Relaxed structures from a DFT study of the aqueous cleavage of the Si-O bond of Si(CH2CH2CF3)(CH3)2-OSiH3 (a cluster model of a silylated oxide or low-k film) by H3PO4; 3 further explicit waters

They can include metastable forms and fragments. Learned potentials proposed many of the starting structures.

The reactants' complex (5 C, 3 F, 22 H, 8 O, 1 P and 2 Si atoms, singlet), relaxed in B3LYP-D4 in a continuum of water:
41
pbc="F F F"
C -2.659 -2.464 0.583
Si -1.527 -0.99 0.667
C -1.967 0.159 2.058
C -1.442 -0.063 -0.953
C -1.002 -0.913 -2.149
C -0.759 -0.104 -3.398
F -0.418 -0.886 -4.453
F 0.244 0.796 -3.256
F -1.847 0.605 -3.788
O 0.048 -1.557 0.93
Si 0.695 -2.864 1.724
O 3.004 0.796 1.791
P 2.413 1.187 0.395
O 3.426 1.861 -0.455
O 1.932 -0.131 -0.332
O 1.14 2.036 0.739
O 1.378 -0.029 3.634
O 2.46 3.289 -2.59
O 0.121 3.369 -1.215
H -2.661 -3.023 1.534
H -3.692 -2.132 0.388
H -2.364 -3.154 -0.223
H -2.994 0.542 1.935
H -1.912 -0.362 3.028
H -1.282 1.021 2.085
H -0.744 0.775 -0.803
H -2.433 0.383 -1.141
H -0.061 -1.447 -1.946
H -1.758 -1.669 -2.407
H 0.417 -4.101 0.955
H 2.154 -2.647 1.816
H 0.098 -2.989 3.074
H 0.894 3.375 -1.84
H 2.35 0.478 2.504
H 1.223 -0.652 0.138
H 1.596 0.367 4.493
H 0.466 0.253 3.454
H 2.886 2.746 -1.883
H 2.463 2.726 -3.378
H 0.693 2.529 -0.041
H -0.581 2.884 -1.676

The products' complex (5 C, 3 F, 22 H, 8 O, 1 P and 2 Si atoms, singlet), relaxed in B3LYP-D4 in a continuum of water:
41
pbc="F F F"
C 1.339 2.952 -0.901
Si 1.328 1.263 -0.134
C 2.842 0.265 -0.518
C 0.984 1.357 1.702
C 0.808 -0.012 2.363
C 0.504 0.059 3.837
F -0.65 0.73 4.104
F 1.471 0.683 4.55
F 0.356 -1.17 4.386
O -1.855 -2.378 0.596
Si -0.549 -3.39 0.734
O -2.174 1.34 -0.044
P -1.453 0.575 -1.197
O -2.051 -0.761 -1.516
O -1.512 1.605 -2.368
O 0.048 0.37 -0.811
O -0.267 0.745 -4.439
O -0.719 -1.839 -3.701
O -2.775 -0.164 1.947
H 2.173 3.545 -0.492
H 0.401 3.491 -0.693
H 1.468 2.887 -1.993
H 2.759 -0.754 -0.107
H 2.995 0.189 -1.606
H 3.733 0.742 -0.077
H 1.821 1.906 2.167
H 0.081 1.972 1.847
H 1.711 -0.633 2.264
H -0.025 -0.567 1.908
H 0.684 -2.732 0.237
H -0.412 -3.708 2.173
H -0.765 -4.642 -0.034
H -2.416 0.77 0.778
H -1.952 -1.856 -0.248
H -1 1.316 -3.213
H 0.684 0.931 -4.395
H -0.354 -0.232 -4.28
H -1.327 -2.321 -4.281
H -1.259 -1.576 -2.919
H -2.414 -1.03 1.64
H -2.261 0.07 2.735

A reactant or product on its own (5 C, 3 F, 12 H, 4 O, 1 P and 1 Si atoms, singlet), relaxed in B3LYP-D4 in a continuum of water:
26
pbc="F F F"
C -0.515 0.736 2.646
Si 0.431 0.15 1.165
C 2.236 -0.115 1.48
C 0.1 1.232 -0.323
C 0.66 0.674 -1.635
C 0.262 1.479 -2.847
F 0.789 0.973 -3.989
F 0.668 2.771 -2.781
F -1.081 1.515 -3.033
O -0.163 -1.397 0.744
P -1.494 -2.124 0.432
O -2.305 -2.532 1.593
O -0.96 -3.314 -0.472
O -2.367 -1.18 -0.499
H -0.366 0.059 3.502
H -1.593 0.792 2.429
H -0.172 1.742 2.94
H 2.741 -0.519 0.587
H 2.715 0.843 1.742
H 2.39 -0.817 2.315
H -0.992 1.365 -0.398
H 0.525 2.229 -0.115
H 1.76 0.645 -1.625
H 0.308 -0.352 -1.824
H -1.633 -3.975 -0.711
H -1.942 -0.881 -1.323
